Computed values

Task: estimate the r2SCAN+SOC result for TaSiGe₂ (space group P-4m2) (remark: doubtful: it includes the strain energy of another functional's geometry).
Answer: formation enthalpy 0.66 eV per atom

Q: What does LAK give for Sr₂Hg₄CdIn intermetallic (space group R-3m) (remark: doubtful: it includes the strain energy of another functional's geometry)?
A: The formation enthalpy is -0.18 eV per atom.

Q: What does RPBE+D3 give for Ga₃As₂Sb (space group C222₁) (remark: doubtful: it includes the strain energy of another functional's geometry)?
A: The formation enthalpy is -0.28 eV per atom.

Task: estimate the PW91 result for SnPS₃ (space group P2₁/c) (remark: doubtful: it includes the strain energy of another functional's geometry).
Answer: formation enthalpy -0.36 eV per atom

Task: estimate the PBE result for ordered Ru₂Si₀.₅Ge₀.₅ (space group P-6m2) (remark: doubtful: it includes the strain energy of another functional's geometry).
Answer: formation enthalpy 0.04 eV per atom

Task: estimate the MACE-MPA-0+D3(BJ) (machine-learned potential) result for ZrSiO₄ (zirconium silicate) (space group C2).
Answer: formation enthalpy -3.05 eV per atom
Experimentally, ZrSiO4 (zircon, I41/amd) has a formation enthalpy of -2035.5 kJ/mol (298 K, drop solution calorimetry).

Task: estimate the vdW-DF-cx result for a 2D sheet of ordered W₀.₅Mo₀.₅STe.
Answer: formation enthalpy -0.42 eV per atom

Q: What does PBEsol give for YNi₂Al₃ intermetallic (space group P6/mmm)?
A: The formation enthalpy is -0.67 eV per atom.

Task: estimate the PBEsol result for MoP (space group Pnma).
Answer: formation enthalpy -0.68 eV per atom

Q: What does r²SCAN give for RuIrCo₂ intermetallic (space group C2/m) (remark: doubtful: it includes the strain energy of another functional's geometry)?
A: The formation enthalpy is 0.12 eV per atom.

Q: What does SevenNet-l3i5 (machine-learned potential) give for La₂ScAlO₆ (lanthanum scandium aluminum oxide) (space group P4/mmm)?
A: The formation enthalpy is -3.31 eV per atom.

Task: estimate the PBE+U result for SrFe₅O₈ (strontium iron oxide) (space group P4/m).
Answer: formation enthalpy -1.72 eV per atom